Simulation summary

Compound & Space group & Theory & Result \\
\hline
NbRhPdAu & I-4m2, No. 119 & r2SCAN meta-GGA & occupation n_4d per Nb atom 4.1; normalized first moment of the occupied Nb 4d projected density of states about E_F -2.97 eV; occupation n_4d per Rh atom 8.3; normalized first moment of the occupied Rh 4d projected density of states about E_F -2.49 eV; occupation n_4d per Pd atom 9.2; normalized first moment of the occupied Pd 4d projected density of states about E_F -3.53 eV \\
MnTiV₄O₁₂ & C2, No. 5 & r2SCAN+U & occupation n_3d per Mn atom 5.1; occupied Mn 3d band center relative to the valence band maximum -2.72 eV; occupation n_3d per Ti atom 1.8; occupied Ti 3d band center relative to the valence band maximum -4.95 eV; occupation n_3d per V atom 2.9; occupied V 3d band center relative to the valence band maximum -4.42 eV \\
Hf₃Ru₄Sb & R-3m, No. 166 & r2SCAN meta-GGA & occupation n_5p per Sb atom 3.3; normalized first moment of the occupied Sb 5p projected density of states about E_F -5.41 eV \\
K₄(Se₂)(SeH)₂ & C2/m, No. 12 & r2SCAN+rVV10 & occupation n_3p per K atom 6.0; occupied K 3p band center relative to the valence band maximum -14.15 eV; occupation n_1s per H atom 0.6; occupied H 1s band center relative to the valence band maximum -5.33 eV; occupation n_4p per Se atom 4.9; occupied Se 4p band center relative to the valence band maximum -2.26 eV \\
Cs₂(OH)I & P2₁/m, No. 11 & r2SCAN+rVV10 & occupation n_5p per I atom 5.7; occupied I 5p band center relative to the valence band maximum -0.85 eV \\
Ta₄ZnC₂As & P-6m2, No. 187 & r2SCAN meta-GGA & occupation n_5d per Ta atom 4.0; normalized first moment of the occupied Ta 5d projected density of states about E_F -3.72 eV; occupation n_3d per Zn atom 9.9; normalized first moment of the occupied Zn 3d projected density of states about E_F -7.12 eV; occupation n_2p per C atom 3.3; normalized first moment of the occupied C 2p projected density of states about E_F -5.29 eV \\
Tl2SrNb2O7 & C2/m & r2SCAN+rVV10 & occupation n_2p per O atom 4.9; occupied O 2p band center relative to the valence band maximum -2.72 eV \\
Hg3MnTe4 & P-43m & r2SCAN+rVV10 & occupation n_5p per Te atom 4.9; occupied Te 5p band center relative to the valence band maximum -2.37 eV \\
TiV₆Mo₅ & Cmmm, No. 65 & r2SCAN meta-GGA & occupation n_3d per Ti atom 2.9; normalized first moment of the occupied Ti 3d projected density of states about E_F -1.45 eV; occupation n_3d per V atom 3.9; normalized first moment of the occupied V 3d projected density of states about E_F -1.54 eV; occupation n_4d per Mo atom 5.4; normalized first moment of the occupied Mo 4d projected density of states about E_F -2.11 eV \\
TiVPt₁₄ & P4/mmm, No. 123 & r2SCAN meta-GGA & occupation n_3d per Ti atom 2.7; normalized first moment of the occupied Ti 3d projected density of states about E_F -3.07 eV; occupation n_3d per V atom 3.7; normalized first moment of the occupied V 3d projected density of states about E_F -2.45 eV; occupation n_5d per Pt atom 8.9; normalized first moment of the occupied Pt 5d projected density of states about E_F -3.57 eV \\
BaZr(PO₄)₂ & P-3m1, No. 164 & r2SCAN meta-GGA & occupation n_5p per Ba atom 6.0; occupied Ba 5p band center relative to the valence band maximum -10.28 eV; occupation n_4d per Zr atom 1.7; occupied Zr 4d band center relative to the valence band maximum -4.22 eV; occupation n_3p per P atom 1.0; occupied P 3p band center relative to the valence band maximum -4.83 eV \\
Sr2GeTe4 & P21/m & r2SCAN+rVV10 & occupation n_4s per Ge atom 1.4; occupied Ge 4s band center relative to the valence band maximum -9.62 eV; occupation n_4p per Ge atom 2.5; occupation n_5s per Te atom 1.8; occupied Te 5s band center relative to the valence band maximum -10.68 eV; occupation n_5p per Te atom 4.8 \\
Ti₃Zn₂Sn & Cmmm, No. 65 & r2SCAN meta-GGA & occupation n_5p per Sn atom 3.5; normalized first moment of the occupied Sn 5p projected density of states about E_F -3.54 eV \\
Cs2Se3S2 & C2/m & r2SCAN+rVV10 & occupation n_5p per Cs atom 6.0; normalized first moment of the occupied Cs 5p projected density of states about E_F -8.52 eV; occupation n_4p per Se atom 4.3; normalized first moment of the occupied Se 4p projected density of states about E_F -3.01 eV; occupation n_3p per S atom 4.5; normalized first moment of the occupied S 3p projected density of states about E_F -3.20 eV \\
Co₃CrO₈ & C2/m, No. 12 & r2SCAN+U+rVV10 & occupation n_3d per Co atom 6.9; occupied Co 3d band center relative to the valence band maximum -3.81 eV; occupation n_3d per Cr atom 3.9; occupied Cr 3d band center relative to the valence band maximum -3.20 eV; occupation n_2p per O atom 4.8; occupied O 2p band center relative to the valence band maximum -3.22 eV \\
GdYCBr₂ & P3m1, No. 156 & r2SCAN+rVV10 & occupation n_5d per Gd atom 1.9; occupation n_4f per Gd atom 7.1; occupied Gd 4f band center relative to the valence band maximum -3.91 eV; occupation n_4d per Y atom 1.8; occupation n_2p per C atom 3.4; occupied C 2p band center relative to the valence band maximum -0.58 eV \\